Calculated properties

crystal  symmetry  case  functional  remark  result
anatase TiO2  -  phosphorus-for-oxygen substitution, substituted fraction x = 1/20  PBEsol  -  total magnetization of the cell 1 Bohr magnetons; maximum atom-resolved spin moment 0.381 Bohr magnetons
Rb2CuTaS4  Fddd, no. 70  neutral rubidium vacancy defect, supercell of 32 atoms  BEEF-vdW  -  total magnetization of the cell 1.002 Bohr magnetons; maximum atom-resolved spin moment 0.104 Bohr magnetons
LiLa2FeO6  R-3  Ta substituting for La, 1 in 8  r²SCAN  not the ground state  total magnetization of the cell 10 Bohr magnetons; maximum atom-resolved spin moment 2.133 Bohr magnetons
Cd2Zn3S5  Cm, no. 8  antimony-for-sulfur substitution (next to 4 Zn), substituted fraction x = 1/15  PBEsol  doubtful  total magnetization of the cell 0.309 Bohr magnetons; maximum atom-resolved spin moment 0.059 Bohr magnetons
NbCo4Ni  F-43m  Hf substituting for Nb, 1 in 4  r²SCAN  doubtful  total magnetization of the cell 25.25 Bohr magnetons
Li2BaAs2  I4/mmm  Mg substituting for Li, 1 in 18  r2SCAN+D3(BJ)-ATM  doubtful  total magnetization of the cell 1 Bohr magnetons
MgCdZn2O4  R3m, no. 160  neutral cadmium vacancy defect, supercell of 32 atoms  r²SCAN  -  total magnetization of the cell 1.985 Bohr magnetons; maximum atom-resolved spin moment 0.503 Bohr magnetons
BaMnGa3  P4/mmm, no. 123  germanium-for-gallium substitution, substituted fraction x = 1/18  PBEsol  doubtful  total magnetization of the cell 0.000 Bohr magnetons; maximum atom-resolved spin moment 0.964 Bohr magnetons
ZrS2  -  vanadium-for-zirconium substitution in a sheet, doped with 11.1% vanadium  r²SCAN  -  total magnetization of the cell 1 Bohr magnetons; maximum atom-resolved spin moment 1.119 Bohr magnetons
PbGe2F6  C2/m, no. 12  neutral fluorine vacancy defect (site 1 of 2), supercell of 36 atoms  PBEsol  -  total magnetization of the cell 1 Bohr magnetons; maximum atom-resolved spin moment 0.087 Bohr magnetons
TiCo2Al2  I4/mmm, no. 139  neutral hydrogen at an interstitial site, supercell of 25 atoms  LDA (VWN)  doubtful  total magnetization of the cell 12.64 Bohr magnetons
BaAlBO3F2  P-62c, no. 190  arsenic-for-oxygen substitution, substituted fraction x = 1/18  optPBE-vdW  -  total magnetization of the cell 1.002 Bohr magnetons; maximum atom-resolved spin moment 0.363 Bohr magnetons